- trigonal ordered Zn0.5Hg0.5S0.25Se0.75 (space group P3m1), +2.4% biaxial strain in (0001), no Poisson relaxation: B3PW91 calculated band gap 1.02 eV
- cubic Pb2CrWO6 (space group Fm-3m), uniaxial strain ∥ [110]: +1.6%: LDA magnetic moment 0.20 μB/atom
- trigonal Ag2CuIn (space group P3m1), P = 4 GPa: r2SCAN (remark: doubtful) density of states within about 0.2 eV of the Fermi level 0.253 states/eV per atom
- orthorhombic In5AlAs4Sb2 (space group Pmm2): M11 calculated band gap 4.35 eV
- triclinic C7H10O5 (space group P1), P = 1 GPa: r2SCAN+D3(BJ) calculated smallest direct gap 5.331 eV
- Lu3O4I (space group P4/mmm): DD-PBE0 calculated smallest direct gap 2.855 eV
- monoclinic TaNb2Ni2Al7 (space group Cm): r2SCAN volume 15.0 Å³/atom
- ZnHg4Se2Te3 (space group Cm): r2SCAN volume 31.5 Å³/atom